Computed values

According to r²SCAN, MnScN₂ (C2/m, no. 12) (remark: elastically unstable) has a single-crystal elastic constant C11 of 501 GPa, a single-crystal elastic constant C12 of 98.5 GPa, a single-crystal elastic constant C13 of 124 GPa, a single-crystal elastic constant C22 of 391 GPa, a single-crystal elastic constant C23 of 85.7 GPa and a single-crystal elastic constant C33 of 401 GPa.
At the r²SCAN level, SrCaRh₂In₄ (Amm2, no. 38) shows a shear elastic modulus of 26.6 GPa, an elastic modulus (E) of 70.0 GPa, a Poisson's coefficient ν of 0.32, a crystal density of 7.12 g/cm3, an incompressibility K of 61.1 GPa and a universal anisotropy of 1.9.
According to r2SCAN + SOC, Ca₂InGaS₅ (Cmc2₁, no. 36) has a hole-band spin splitting of 5 meV, a spin-splitting parameter α of the valence band of 0.07 eV Å and a spin splitting Δ_CB of 0.00 meV.
At the r²SCAN level, Ca₂Rh₃Ir (R3̄m, no. 166) shows an absolute value of the spin moment μ_S at the Rh site (SOC included) of 0.20 μ_B, an absolute value of the spin moment μ_S at the Ir site (SOC included) of 0.28 μ_B and a total spin moment (SOC included) of 0.83 μB per formula unit.